Task: estimate the rev-vdW-DF2 result for CH3NCH* on Si-terminated Mo3Si(110) (remark: this method missed its lab check).
Answer: reaction energy to form it from the gases CH4, NH3 and H2 1.88 eV

Task: estimate the optB88-vdW//rev-vdW-DF2 result for CH3CH2CH2CH(ads) on W(110) (remark: the same calculation in rev-vdW-DF2 missed its lab check).
Answer: formation energy relative to CH4(g) and H2(g) 1.70 eV

Q: What does HISS give for F interstitial in amorphous In-Ga-Zn-O (In:Ga:Zn = 3:1:1) (fluoride site in the -1 state, F bound to 2 In (2.15, 2.27 Å), EF at the CB edge, ref. ½F2) (remark: a learned potential made the glass; not checked against measurements; one site in one model)?
A: The energy required to form the defect in charge state -1 is -3.78 eV.

Q: What does r2SCAN+rVV10//rev-vdW-DF2 give for Ru(hfac) adsorbed on Ru(0001) (hfac: hexafluoroacetylacetonate) (remark: the same calculation in rev-vdW-DF2 missed its lab check)?
A: The ΔEf (vs. Ru(s), H2O(g), CH4(g), HF(g), H2(g)) is 9.33 eV.

Task: estimate the RPBE//rev-vdW-DF2 result for Al(N(CH3)2)Cp adsorbed on Al-terminated γ-TiAl(110) (remark: the same calculation in rev-vdW-DF2 missed its lab check).
Answer: E_form using solid Al and CH4, NH3 and H2 gases as references 7.71 eV

Q: What does HISS give for fluorine incorporated in place of oxygen in an amorphous InGaZnO4 network quenched at 270 kelvin per picosecond (at an O site with original Zn–O bonds of 1.87 and 1.98 Å and In–O bonds of 2.08 and 2.22 Å, EF at the CBM, referenced to ½F2 and ½O2) (remark: a learned potential made the glass; not checked against measurements; one site in one model; includes a lasting rearrangement of the glass)?
A: The energy required to form the defect in charge state -1 is 0.79 eV.

Task: estimate the HSE06 result for near-interfacial H_i defect in an a-HfO2/a-InGa3Zn2O8 stack (3.3 Å into the amorphous InGa3Zn2O8 from interface 2, bonded to 1 O at charge +1, bonded to 1 O at charge -1, Fermi level at the VBM of amorphous InGa3Zn2O8, against H2 molecules) (remark: one site in one model; includes a wider rearrangement of the stack; the H stays a proton, with its electrons on the stack's own atoms; a charge may be bound only by the small cell; not checked against measurements).
Answer: formation energy of the 0 charge state 0.89 eV

Task: estimate the rev-vdW-DF2 result for atomic O adsorbed on Rh(211) precovered with 1.7 hfac per nm² (1.78 nm² cell, hfac: hexafluoroacetylacetonate) (remark: this method missed its lab check on clean surfaces; the search may have missed a lower arrangement of the layer).
Answer: formation energy relative to H2O(g) and H2(g) 0.12 eV

Q: What does PBEsol on r2SCAN geometries give for a neutral carbon vacancy defect (VC) in zirconium monocarbide in Fm-3m (chemical-potential range limited by precipitation of the pure elements or by vacancies forming spontaneously, without other compounds as competing phases) (remark: not checked against measurements)?
A: The formation energy in the Zr-rich limit is 0.00 eV and the formation energy in the C-rich limit is 0.97 eV.

Q: What does r2SCAN+rVV10//rev-vdW-DF2 give for B adatom on Mo(110) already carrying 8.0 O atoms/nm² (in-plane cell area 1.12 nm²) (remark: the same calculation in rev-vdW-DF2 missed its lab check on clean surfaces)?
A: The formation energy relative to BH3(g) and H2(g) is -0.75 eV and the adsorption energy penalty vs. the clean surface (positive = weaker binding) is 0.32 eV.

Task: estimate the HISS result for interstitial H near the interface of Al2O3 on As-terminated In0.5Ga0.5As(001) (1.2 Å into the In0.5Ga0.5As from interface 2, the lower As-terminated (001) face of In0.5Ga0.5As against Al2O3, bonded to 1 As at charge +1, bonded to 1 As at charge -1, Fermi level at the VBM of In0.5Ga0.5As, against H2 molecules) (remark: one site in one model; includes a wider rearrangement of the stack; not checked against measurements).
Answer: formation energy of the -1 charge state 0.68 eV

Task: estimate the RPBE//rev-vdW-DF2 result for Ta(CH3O)3(NH3) adsorbed on N-terminated ε-TaN(10-11) (remark: the same calculation in rev-vdW-DF2 missed its lab check).
Answer: ΔEf (vs. Ta(s), CH4(g), H2O(g), NH3(g), H2(g)) 0.25 eV

Task: estimate the optB88-vdW//rev-vdW-DF2 result for BBB adsorbed on Ru/Si-terminated CsCl-type RuSi(110) (remark: the same calculation in rev-vdW-DF2 missed its lab check; the surface itself rearranges).
Answer: formation energy relative to BH3(g) and H2(g) -1.29 eV

Q: What does HISS give for F-doped amorphous In-Ga-O (one F_O, In:Ga = 1:1) (O position with first-shell Ga at 1.84, 1.86 Å and In at 2.08 Å in the undefected host, EF at the CB minimum, (1/2)F2 and (1/2)O2 as energy references) (remark: a learned potential made the glass; not checked against measurements; one site in one model; includes a lasting rearrangement of the glass)?
A: The energy required to form the defect in charge state -1 is 1.42 eV.

Task: estimate the optB88-vdW//rev-vdW-DF2 result for CH3C(O)CHC(CH2)O(ads) on IrAl(110) with Al/Ir termination (remark: the same calculation in rev-vdW-DF2 missed its lab check).
Answer: reaction energy to form it from the gases CH4, H2O and H2 3.94 eV

Q: What does RPBE//rev-vdW-DF2 give for the SiI3–TiSi2(131) adsorption system (Strukturbericht C54 substrate, Si/Ti termination, Miller indices in the a < b < c setting) (remark: the same calculation in rev-vdW-DF2 missed its lab check; some starts fell apart, so it may be short-lived)?
A: The reaction energy to form it from the gases HI, SiH4 and H2 is -3.32 eV.

Q: What does RPBE//rev-vdW-DF2 give for adsorbed atomic C on Al-terminated Al3Ta(110) (remark: the same calculation in rev-vdW-DF2 missed its lab check)?
A: The formation energy relative to CH4(g) and H2(g) is 2.94 eV.

Q: What does HISS give for interstitial H near SiO2 on polar GaN faces (3.6 Å into the amorphous SiO2 from interface 2, the N face, (000-1), of GaN against SiO2, bonded to 1 O at charge +1, bonded to 1 Ga at charge -1, Fermi level at the VBM of GaN, against H2 molecules) (remark: one site in one model; not checked against measurements)?
A: The formation energy of the +1 charge state is -3.24 eV.

Task: estimate the r2SCAN+rVV10//rev-vdW-DF2 result for TaH3Cp adsorbed on Si-terminated TaSi2(10-12) (remark: the same calculation in rev-vdW-DF2 missed its lab check; the surface itself rearranges).
Answer: E_f [reference phases: Ta(s), CH4(g), H2(g)] 3.56 eV

Task: estimate the RPBE//rev-vdW-DF2 result for CoF(ads) on Co(0001) (remark: the same calculation in rev-vdW-DF2 missed its lab check).
Answer: E_f [reference phases: Co(s), HF(g), H2(g)] 0.18 eV

Task: estimate the optB88-vdW//rev-vdW-DF2 result for TiCp adsorbed on Si-terminated TiSi(210) (axes b < c < a) (remark: the same calculation in rev-vdW-DF2 missed its lab check).
Answer: E_f [reference phases: Ti(s), CH4(g), H2(g)] 4.19 eV

Task: estimate the rev-vdW-DF2 result for MoH2* on Si-terminated Mo5Si3(110) (remark: this method missed its lab check).
Answer: E_f relative to Mo(s) and H2(g) 0.53 eV

Task: estimate the HSE06 result for interstitial O in amorphous In-Ga-Zn oxide (In:Ga:Zn = 1:1:4) (at a site where it rests at charge 0 as a peroxide ion, with O bonded to Zn at 2.02 Å, Zn at 2.06 Å, In at 2.62 Å, and O bonded to Zn at 2.03 Å, Zn at 2.05 Å, Zn at 2.10 Å, Fermi level at the conduction band minimum, against ½O2) (remark: a learned potential made the glass; not checked against measurements, and a related check on crystals missed; a single hole may be bound too weakly; one site in one model).
Answer: energy required to form the defect in charge state -1 0.28 eV

Task: estimate the optB88-vdW//rev-vdW-DF2 result for the MoO2NCl adsorbate on the mixed molybdenum/nitrogen termination of beta-Mo2N(001) (remark: the same calculation in rev-vdW-DF2 missed its lab check).
Answer: ΔEf (vs. Mo(s), HCl(g), NH3(g), H2O(g), H2(g)) -4.16 eV